Simulation summary

CHCO adsorbed on W(110) was studied in rev-vdW-DF2, where its nearest surface W distance from adsorbate C equals 2.11 Å, its nearest surface W distance from adsorbate O equals 2.17 Å, its d(C–H) in the adsorbate equals 1.10 Å, its length of the C–C bond in the adsorbed state equals 1.42 Å and its d(C–O) in the adsorbate equals 1.30 Å.